ordered GaAs0.25Sb0.75 [Amm2], Amm2 order with 42% unlike pairs / r2SCAN / volume 27.3 Å³/atom
ordered In0.4Ga0.6As [Imm2], -1.6% biaxial strain in the (001) plane / PBE / volume 25.5 Å³/atom
HfZr2Ni3Al3 [Amm2] / MACE-MPA-0 (machine-learned potential) / volume 15.9 Å³/atom
ordered Sr0.5Ca0.5HfO3 [P4/mmm] / SevenNet-l3i5 (machine-learned potential) / volume 14.0 Å³/atom